Calculated properties

Crystal	Space group	Method	Result
orthorhombic SiCl3F	No. 62	r2SCAN+rVV10 shifted to the HSE06 gap	refractive index na at 589 nm 1.52; refractive index n along [010] at λ = 589 nm 1.61; index of refraction along c at a wavelength of 589 nm 1.60
rhombohedral Sr7Sn(BO3)6	No. 148	r2SCAN shifted to the HSE06 gap	ordinary refractive index at 589 nm 1.72; index of refraction along c at a wavelength of 589 nm 1.71